Calculated properties

PF$_3$ on Si-terminated Mo$_5$Si$_3$(110) by rev-vdW-DF2 => shortest bond from adsorbate P to surface Mo 2.35 Å, longest F-P bond length within the adsorbate 1.59 Å